Relaxed structures from a DFT study of a free-standing (111) film of 6 cation layers cut from monoclinic (P21/c) HfO2; bare, doped with 2 Y for Hf and 1 O vacancy per 49 Å² cell

They can include metastable forms, forms that only their symmetry keeps from distorting, and reference structures, such as a clean host or a free molecule. Many lattices were held, and may come from another functional. Learned potentials proposed many of the starting structures, and made any amorphous part.

A film (22 Hf, 47 O and 2 Y atoms), relaxed in r2SCAN+rVV10:
71
Lattice="7.2621 0 0 -3.1046 6.6914 0 0 0 30.2" pbc="T T F"
O -1.114 6.076 6.988
O -0.303 1.221 7.324
O 1.776 5.385 7.253
O 3.485 2.066 7.511
Hf 1.644 1.077 7.937
Hf 5.202 0.662 8.002
Hf -0.098 4.855 8.182
Hf 3.196 4.092 8.261
O 1.29 3.214 8.592
O 5.246 4.114 8.643
O 0.184 6.634 9.111
O 3.1 5.932 9.257
O 5.494 1.637 9.763
O 1.122 0.968 9.966
O 3.278 3.384 10.187
O -0.115 4.4 10.377
Hf 5.285 3.42 10.696
Hf 1.377 2.934 10.817
Hf 6.523 0.244 10.982
Hf -0.446 6.471 11.103
O -2.338 5.49 11.425
O 1.529 6.54 11.626
O -0.435 2.222 11.816
O 2.371 1.522 12.086
O 1.864 3.971 12.52
O 4.681 3.246 12.761
O -0.383 5.586 13.038
O 3.49 6.668 13.203
Hf -2.29 5.203 13.641
Hf 1.593 5.692 13.57
Hf 2.832 2.552 13.794
Hf 6.216 2.05 13.856
O 4.323 1.086 14.23
O 0.922 2.18 14.412
O 3.125 4.499 14.655
O -1.344 3.769 14.911
O -1.831 6.252 15.336
O 0.99 5.54 15.613
O 6.28 1.188 15.822
O 2.896 2.259 16.006
Hf 0.983 1.311 16.364
Hf 4.396 0.799 16.453
Hf -0.861 4.809 16.593
Hf 2.524 4.332 16.718
O 0.629 3.378 17.053
O 4.507 4.443 17.251
O 2.535 0.102 17.423
O 2.241 6.061 17.756
O 4.77 1.799 18.19
O 0.392 1.126 18.393
O 2.597 3.459 18.664
O -0.793 4.568 18.847
Hf 4.579 3.563 19.198
Hf 0.703 3.084 19.36
Hf -1.164 6.655 19.368
Hf 5.728 0.415 19.493
O 4.297 5.69 19.928
O 0.707 6.656 20.128
O 6.101 2.367 20.202
O 1.629 1.544 20.605
O 1.082 4.04 21.051
O 3.956 3.448 21.197
O 5.902 0.189 21.666
Hf 4.022 5.287 22.014
Hf 2.095 2.63 22.343
Y 0.748 5.885 22.312
Y 5.704 2.319 22.396
O -1.367 5.101 22.548
O 3.645 1.392 22.938
O 0.418 2.19 23.212
O 2.547 4.557 23.169

A film (22 Hf, 47 O and 2 Y atoms), relaxed in r2SCAN+rVV10:
71
Lattice="7.2621 0 0 -3.1046 6.6914 0 0 0 30.4" pbc="T T F"
O -1.176 6.029 6.981
O 1.719 5.341 7.244
O -0.36 1.187 7.313
O 3.426 2.021 7.503
Hf 1.587 1.033 7.927
Hf 5.147 0.618 7.991
Hf -0.155 4.808 8.172
Hf 3.14 4.051 8.254
O 1.236 3.172 8.586
O 5.193 4.06 8.632
O 0.131 6.587 9.098
O 3.059 5.897 9.238
O 5.43 1.587 9.759
O 1.068 0.924 9.957
O 3.219 3.363 10.185
O -0.174 4.352 10.373
Hf 5.231 3.368 10.685
Hf 1.322 2.887 10.81
Hf 6.467 0.196 10.976
Hf -0.5 6.428 11.089
O -2.39 5.444 11.413
O 1.481 6.468 11.607
O -0.486 2.165 11.813
O 2.357 1.492 12.05
O 1.772 3.903 12.539
O 4.629 3.192 12.749
O -0.448 5.607 13.043
O 3.43 6.605 13.205
Hf -2.339 5.137 13.614
Hf 1.538 5.641 13.562
Hf 2.789 2.481 13.786
Hf 6.172 1.995 13.87
O 4.294 1.04 14.246
O 0.903 2.023 14.391
O 3.085 4.419 14.637
O -1.309 3.751 14.842
O -1.993 6.132 15.373
O 0.947 5.49 15.587
O 6.222 1.274 15.894
O 2.845 2.187 16.027
Hf 0.973 1.201 16.346
Hf 4.353 0.733 16.503
Hf -0.909 4.749 16.588
Hf 2.511 4.29 16.682
O 0.648 3.316 17.016
O 4.491 4.224 17.243
O -0.598 6.659 17.389
O 2.328 6.047 17.615
O 0.44 1.139 18.414
O 4.496 1.644 18.416
O 2.516 3.654 18.77
O -0.818 4.384 18.788
Hf 0.66 2.99 19.151
Hf 4.538 3.481 19.237
Y 5.877 0.252 19.534
Y -0.999 6.569 19.611
O 4.377 5.482 20.121
O -1.037 2.429 20.429
O 0.984 5.952 20.413
O 1.71 1.902 20.605
O 3.979 3.237 21.28
O 6.011 0.109 22.122
O -1.11 6.051 22.073
Hf 4.262 5.13 22.172
Hf 5.734 2.236 22.435
Hf 2.231 2.396 22.412
Hf 0.923 5.986 22.351
O 2.169 4.412 22.789
O 3.848 1.229 23.038
O 0.369 2.239 23.059
O 5.179 3.879 23.419

A film (22 Hf, 47 O and 2 Y atoms), relaxed in r2SCAN+rVV10:
71
Lattice="7.2621 0 0 -3.1046 6.6914 0 0 0 30.2" pbc="T T F"
O -1.193 6.075 7.011
O -0.373 1.242 7.341
O 1.706 5.39 7.27
O 3.412 2.069 7.534
Hf 5.135 0.667 8.018
Hf 1.573 1.081 7.954
Hf -0.168 4.855 8.199
Hf 3.128 4.101 8.281
O 1.225 3.221 8.615
O 5.182 4.102 8.659
O 0.12 6.631 9.125
O 3.056 5.949 9.257
O 5.41 1.63 9.791
O 1.057 0.972 9.984
O 3.206 3.426 10.216
O -0.188 4.397 10.403
Hf 5.219 3.413 10.712
Hf 1.312 2.933 10.837
Hf 6.456 0.239 11.003
Hf -0.51 6.475 11.115
O -2.397 5.491 11.441
O 1.474 6.495 11.629
O -0.495 2.204 11.839
O 2.368 1.547 12.061
O 1.74 3.937 12.579
O 4.622 3.239 12.777
O -0.463 5.688 13.081
O 3.417 6.642 13.235
Hf -2.345 5.178 13.641
Hf 1.529 5.682 13.589
Hf 2.78 2.515 13.812
Hf 6.167 2.038 13.898
O 4.295 1.085 14.273
O 0.904 2.024 14.41
O 3.08 4.446 14.659
O -1.273 3.808 14.843
O -2.046 6.145 15.432
O 0.952 5.541 15.619
O 6.208 1.36 15.936
O 2.838 2.211 16.055
Hf 0.965 1.231 16.378
Hf 4.353 0.768 16.536
Hf -0.908 4.78 16.614
Hf 2.53 4.324 16.704
O 0.669 3.363 17.033
O 4.511 4.161 17.251
O -0.599 6.685 17.41
O 2.388 6.097 17.613
O 0.439 1.18 18.436
O 4.432 1.61 18.516
O 2.537 3.738 18.795
O -0.827 4.424 18.796
Hf 0.671 3.055 19.159
Hf 4.549 3.485 19.262
Y 5.902 0.251 19.565
Y -0.935 6.644 19.649
O 4.461 5.484 20.197
O -1.023 2.456 20.423
O 1 5.874 20.47
O 1.71 1.987 20.561
O 3.965 3.188 21.332
O 6.038 0.137 22.04
Hf 4.149 5.072 22.172
O -0.961 6.64 22.155
Hf 2.253 2.136 22.415
Hf 5.829 2.298 22.435
Hf 1.014 6.054 22.42
O 2.248 4.413 22.845
O 0.421 2.196 23.127
O 4.09 1.317 23.189
O -1.695 4.151 23.176

A film (22 Hf, 47 O and 2 Y atoms), relaxed in r2SCAN+rVV10:
71
Lattice="7.2621 0 0 -3.1046 6.6914 0 0 0 30.5" pbc="T T F"
O -1.151 6.075 6.982
O 1.741 5.385 7.249
O -0.339 1.225 7.318
O 3.448 2.066 7.508
Hf 1.608 1.077 7.929
Hf 5.167 0.662 7.998
Hf -0.135 4.854 8.175
Hf 3.161 4.095 8.258
O 1.254 3.215 8.588
O 5.211 4.112 8.637
O 0.15 6.633 9.103
O 3.069 5.937 9.25
O 5.457 1.637 9.761
O 1.086 0.967 9.959
O 3.24 3.395 10.186
O -0.154 4.399 10.373
Hf 5.249 3.417 10.693
Hf 1.338 2.932 10.807
Hf 6.487 0.245 10.981
Hf -0.482 6.471 11.093
O -2.373 5.491 11.42
O 1.496 6.531 11.615
O -0.467 2.218 11.818
O 2.355 1.53 12.062
O 1.805 3.959 12.524
O 4.649 3.242 12.755
O -0.422 5.62 13.037
O 3.45 6.661 13.206
Hf -2.319 5.193 13.63
Hf 1.56 5.69 13.56
Hf 2.795 2.542 13.778
Hf 6.19 2.05 13.872
O 4.291 1.093 14.239
O 0.906 2.117 14.405
O 3.097 4.48 14.634
O -1.336 3.788 14.883
O -1.908 6.226 15.35
O 0.973 5.548 15.593
O 6.238 1.229 15.86
O 2.856 2.258 16.021
Hf 4.332 0.795 16.446
Hf 0.966 1.272 16.373
Hf -0.911 4.817 16.614
Hf 2.498 4.32 16.681
O 0.606 3.373 16.998
O 4.474 4.378 17.225
O 2.54 0.061 17.415
O 2.238 6.083 17.696
O 4.692 1.759 18.295
O 0.357 1.057 18.41
O 2.594 3.624 18.682
O -0.947 4.506 18.881
Hf 4.495 3.541 19.24
Y 0.633 3.073 19.283
Hf 5.879 0.364 19.353
Y -1.078 6.604 19.629
O 4.128 5.673 20.152
O 1.111 6.335 20.385
O 6.088 2.173 20.457
O 1.819 1.836 20.696
O 4.036 3.341 21.286
O -1.057 5.84 21.958
Hf 4.223 5.2 22.243
Hf 0.938 6.096 22.321
Hf 2.223 2.491 22.448
O 6.044 0.175 22.542
Hf 5.679 2.267 22.499
O 2.118 4.494 22.632
O 0.336 2.425 23.028
O 3.758 1.274 23.08
O 4.989 3.885 23.518

A film (22 Hf, 47 O and 2 Y atoms), relaxed in r2SCAN+rVV10:
71
Lattice="7.2621 0 0 -3.1046 6.6914 0 0 0 30.4" pbc="T T F"
O -1.209 6.047 7.002
O -0.362 1.293 7.33
O 1.718 5.363 7.252
O 3.412 2.049 7.513
Hf 1.583 1.066 7.939
Hf 5.153 0.66 7.99
Hf -0.15 4.826 8.164
Hf 3.134 4.081 8.273
O 1.26 3.205 8.614
O 5.21 4.021 8.629
O 3.186 5.966 9.149
O 0.146 6.586 9.092
O 5.297 1.549 9.796
O 1.149 0.994 9.98
O 3.204 3.501 10.267
O -0.14 4.37 10.37
Hf 5.263 3.406 10.652
Hf 6.513 0.181 10.946
Hf 1.328 2.908 10.856
Hf -0.426 6.437 11.103
O -2.284 5.496 11.366
O -0.49 2.158 11.648
O 1.586 6.232 11.571
O 2.406 1.512 12.118
O 4.665 3.34 12.738
O 1.482 3.683 12.877
O -0.364 5.659 13.059
O 3.526 6.6 13.144
Hf 1.622 5.668 13.626
Hf 3.057 2.589 13.732
Hf -2.218 5.272 13.725
Y -0.917 2.092 13.819
O 4.371 1.051 14.163
O 3.195 4.523 14.66
O -1.32 3.86 14.972
O -1.767 6.349 15.402
O 0.998 5.43 15.639
O 6.492 1.23 15.829
O 2.525 2.264 15.752
Y 4.399 0.84 16.503
Hf 0.973 1.241 16.683
Hf -0.867 4.823 16.697
Hf 2.496 4.326 16.751
O 0.582 3.346 17.181
O 4.494 4.324 17.255
O 2.481 0.048 17.644
O 2.333 6 17.844
O 4.9 1.8 18.364
O 0.38 1.098 18.64
O 2.578 3.369 18.654
O -0.839 4.515 18.957
Hf 4.549 3.53 19.271
Hf 0.682 3.094 19.424
Hf 5.813 0.373 19.569
Hf -1.181 6.575 19.721
O 4.218 5.597 20.012
O 0.825 6.603 20.206
O 6.118 2.364 20.457
O 1.731 1.686 20.635
O 1.053 4.093 21.118
O 3.915 3.364 21.265
O 5.923 0.097 21.805
O -1.134 5.883 21.76
Hf 0.921 5.914 22.145
Hf 4.202 5.139 22.202
Hf 2.036 2.643 22.392
Hf 5.591 2.231 22.458
O 3.732 1.245 22.883
O 0.27 2.103 23.072
O 2.337 4.618 23.146
O 5.217 3.923 23.398

A film (22 Hf, 47 O and 2 Y atoms), relaxed in r2SCAN+rVV10:
71
Lattice="7.2621 0 0 -3.1046 6.6914 0 0 0 30.4" pbc="T T F"
O -1.284 6.081 6.997
O 1.644 5.405 7.228
O -0.436 1.329 7.302
O 3.34 2.084 7.493
Hf 1.506 1.104 7.922
Hf 5.077 0.692 7.953
Hf 3.072 4.126 8.248
Hf -0.222 4.86 8.162
O 1.193 3.246 8.6
O 5.146 4.05 8.608
O 3.103 6.015 9.131
O 0.082 6.628 9.077
O 5.238 1.585 9.769
O 1.055 1.014 9.961
O 3.146 3.574 10.221
O -0.23 4.404 10.368
Hf 5.191 3.406 10.634
Hf 1.288 2.945 10.843
Hf 6.405 0.234 10.929
Hf -0.513 6.502 11.075
O -2.394 5.521 11.353
O 1.473 6.314 11.57
O -0.54 2.174 11.673
O 2.502 1.615 11.974
O 4.594 3.329 12.729
O 1.483 3.799 12.775
O -0.521 5.776 13.077
O 3.374 6.578 13.152
Hf 4.853 5.174 13.483
Hf 1.492 5.691 13.598
Hf 2.796 2.468 13.846
Y -0.957 2.118 13.895
O 4.265 1.039 14.275
O 1.139 1.495 14.406
O 3.109 4.505 14.672
O -1.354 4.192 14.979
O 1.002 5.527 15.708
O 6.193 1.419 15.991
O 2.99 2.337 16.127
Hf 4.403 0.819 16.534
Y 0.986 1.305 16.582
Hf 2.626 4.356 16.772
Hf -0.715 4.71 16.804
O 0.728 3.392 17.233
O 4.582 4.517 17.332
O -0.583 6.632 17.512
O 2.368 6.116 17.786
O 4.773 1.784 18.352
O 0.446 1.12 18.741
O 2.63 3.574 18.777
O -0.764 4.478 19.019
Hf 4.594 3.545 19.317
Hf 0.784 3.078 19.486
Hf 5.867 0.391 19.564
Hf -1.139 6.575 19.724
O 4.273 5.604 20.036
O 0.884 6.526 20.19
O 6.119 2.337 20.451
O 1.891 1.7 20.652
O 1.017 4.032 21.232
O 3.975 3.381 21.305
O 5.962 0.088 21.801
O -1.09 5.927 21.759
Hf 0.974 5.907 22.148
Hf 4.265 5.153 22.23
Hf 2.094 2.631 22.442
Hf 5.652 2.227 22.475
O 3.806 1.244 22.912
O 0.332 2.031 23.091
O 2.409 4.619 23.17
O 5.32 3.936 23.403

A film (22 Hf, 47 O and 2 Y atoms), relaxed in r2SCAN+rVV10:
71
Lattice="7.2621 0 0 -3.1046 6.6914 0 0 0 30.4" pbc="T T F"
O -1.244 6.119 6.994
O 1.67 5.442 7.246
O -0.42 1.33 7.307
O 3.375 2.118 7.521
Hf 1.52 1.137 7.919
Hf 5.097 0.727 7.998
Hf -0.201 4.904 8.169
Hf 3.089 4.157 8.264
O 1.205 3.275 8.593
O 5.151 4.125 8.633
O 0.104 6.667 9.104
O 3.071 6.014 9.193
O 5.343 1.655 9.792
O 1.016 1.026 9.923
O 3.162 3.55 10.244
O -0.214 4.425 10.367
Hf 5.2 3.471 10.672
Hf 1.281 2.968 10.817
Hf 6.478 0.259 10.961
Hf -0.483 6.497 11.106
O -2.36 5.542 11.425
O 1.526 6.429 11.617
O -0.524 2.223 11.791
O 2.301 1.568 11.969
O 1.457 3.898 12.698
O 4.68 3.344 12.762
O -0.431 5.831 13.115
O 6.617 0.047 13.201
Hf 1.575 5.701 13.625
Hf -2.276 5.282 13.708
Hf 6.088 2.085 13.793
Y 2.849 2.571 13.773
O 4.42 1.086 14.221
O 3.157 4.617 14.701
O -1.203 3.83 14.846
O -1.837 6.286 15.459
O 6.549 1.407 15.674
O 0.972 5.46 15.668
O 2.569 2.239 15.971
Y 4.426 0.858 16.54
Hf 0.973 1.217 16.69
Hf -0.855 4.795 16.686
Hf 2.514 4.338 16.763
O 0.604 3.36 17.209
O 4.542 4.172 17.207
O -0.608 6.689 17.653
O 2.536 6.09 17.756
O 4.819 1.748 18.451
O 0.42 1.125 18.652
O 2.583 3.545 18.745
O -0.829 4.49 18.973
Hf 4.574 3.527 19.288
Hf 0.719 3.102 19.447
Hf 5.862 0.363 19.59
Hf -1.126 6.562 19.734
O 4.278 5.604 20.026
O 0.893 6.483 20.192
O 6.159 2.325 20.47
O 1.833 1.689 20.616
O 1.022 4.031 21.2
O 3.969 3.362 21.286
O 5.964 0.067 21.816
O -1.087 5.901 21.78
Hf 4.265 5.126 22.225
Hf 0.974 5.878 22.16
Hf 2.085 2.611 22.407
Hf 5.654 2.207 22.476
O 3.796 1.226 22.889
O 0.331 2.026 23.089
O 2.4 4.588 23.161
O 5.302 3.909 23.406
